Computed values

bare GaAs(110), surface As atom (bonded to 3 Ga, and to Ta of the adsorbate; 0.1 Å below the adsorbate-free surface's top heavy atom) beside intact adsorbed Ta(NMe2)5, coverage 0.74 per nm²
functional: HSE06 ΔSCF on r2SCAN+rVV10 geometries
remark: its lab check passed, but had no case like this
core-level As 3d5/2 binding-energy shift (relative to the substrate's own line): -0.29 eV